Simulation summary

When BeMgTe2 [#122] is calculated with DD-RSH-CAM with spin-orbit coupling, the calculated E_g^dir − E_g (DD-RSH-CAM) is 0.00 eV.
We ran DD-RSH-CAM with spin-orbit coupling on Al4InN5 [#36] and found that its calculated E_g^dir − E_g (DD-RSH-CAM) is 0.00 eV.
When Al3BN4 [#31] is calculated with DD-RSH-CAM, the calculated E_g^dir − E_g (DD-RSH-CAM) is 0.11 eV.
We ran DD-RSH-CAM with spin-orbit coupling on CdGeN2 [#122] and found that its calculated E_g^dir − E_g (DD-RSH-CAM) is 0.00 eV.
We ran DD-RSH-CAM with spin-orbit coupling on CaC2-type C2Sr and found that its calculated E_g^dir − E_g (DD-RSH-CAM) is 0.62 eV.
We ran DD-RSH-CAM with spin-orbit coupling on As3GaGeZn [#20] and found that its calculated E_g^dir − E_g (DD-RSH-CAM) is 0.00 eV.
When CuLaSeTe [#156] is calculated with DD-RSH-CAM with spin-orbit coupling, the calculated E_g^dir − E_g (DD-RSH-CAM) is 0.75 eV.
We ran DD-RSH-CAM with spin-orbit coupling on Mg4SSe3 [#221] and found that its calculated E_g^dir − E_g (DD-RSH-CAM) is 0.00 eV.
We ran DD-RSH-CAM with spin-orbit coupling on R-Nb2O5 [C2/m] and found that its calculated E_g^dir − E_g (DD-RSH-CAM) is 0.76 eV.
When Mg3Se5Sr2 [#10] is calculated with DD-RSH-CAM with spin-orbit coupling, the calculated E_g^dir − E_g (DD-RSH-CAM) is 0.00 eV.
When SrLu2Ga2OS6 [P312] is calculated with DD-RSH-CAM with spin-orbit coupling, the calculated E_g^dir − E_g (DD-RSH-CAM) is 0.30 eV.
We ran DD-RSH-CAM with spin-orbit coupling on AlCdSSb [#160] and found that its calculated E_g^dir − E_g (DD-RSH-CAM) is 0.00 eV.